Calculated properties

According to r2SCAN+rVV10, a shorted capacitor of wurtzite AlN (0001) on Pt(111) and under Ti-ended TiN(111) (8 cation planes thick, fcc Pt and rock-salt TiN strained to fit the film, abrupt single-domain model, polarized away from the top interface) (remark: not checked against measurements) has a zero-field Pz of the mid-film structure (layered hexagonal reference) of 138.5 μC cm⁻², an electric displacement field (D) at the film midplane of 141.7 μC cm⁻², an out-of-plane strain at the film center relative to bulk with the same in-plane lattice parameters of 0.2 % and an average out-of-plane polar displacement of cations relative to anions in the bulk of 0.59 angstrom.
At the r2SCAN+rVV10 level, a shorted capacitor of wurtzite GaN (0001) between V-ended VN(111) electrodes (8 cation planes thick, rock-salt VN strained to fit the film, single domain) (remark: not checked against measurements; an interface reacted; carriers spilled into the film in r2SCAN+rVV10, so barriers and fields reflect a pinned band edge, not the interface) shows a zero-field Pz of the mid-film structure (layered hexagonal reference) of 139.0 μC cm⁻² and an electric displacement field (D) at the film midplane of 145.4 μC cm⁻².
At the r2SCAN+rVV10 level, a wurtzite Al0.67Sc0.33N(0001) capacitor with short-circuited Pt(111) electrodes (film 8 cation layers thick, zigzag-chain ordering of the rarer cation, fcc Pt coherently strained to the film, abrupt monodomain model, top electrode's interface-facing metal layer fully substituted by W, P pointing toward the bottom interface) (remark: not checked against measurements) shows a zero-field Pz of the mid-film structure (layered hexagonal reference) of 114.3 μC cm⁻², an electric displacement field (D) at the film midplane of 118.9 μC cm⁻², an out-of-plane strain at the film center relative to bulk with the same in-plane lattice parameters of 1.1 % and an average out-of-plane polar displacement of cations relative to anions in the bulk of 0.50 angstrom.
According to r2SCAN+rVV10, a shorted MIM structure with nickel-terminated NiAl(001) plates and a (001)-oriented P4mm KNbO3 insulator (16 cation planes thick, ending in NbO2 below and KO above, CsCl-type NiAl strained to fit the film, abrupt single-domain model, polarized toward the top interface, reached by spontaneous reversal from the opposite polarity) (remark: not checked against measurements; carriers spilled into the film in r2SCAN+rVV10, so barriers and fields reflect a pinned band edge, not the interface) has an out-of-plane zero-field polarization of the structure at the film center of 35.8 μC cm⁻².
At the r2SCAN+rVV10 level, a metal-ferroelectric-metal stack of (111)-oriented Pca2_1 Hf0.5Zr0.5O2 and Pt(111) electrodes at zero bias (6 cation planes thick, ordered alloy, fcc Pt strained to fit the film, abrupt single-domain model, polarization counted from cubic fluorite, with 1/2 O added and 1/2 H added for each outermost cation at its top interface, polarized away from the top interface) (remark: not checked against measurements; an electrode reconstructed) shows an out-of-plane polarization change ΔPz from cubic fluorite to the film-center structure at zero field of 25.1 μC cm⁻², an electric displacement field (D) at the film midplane of 23.3 μC cm⁻² and an out-of-plane strain at the film center relative to bulk with the same in-plane lattice parameters of 0.1 %.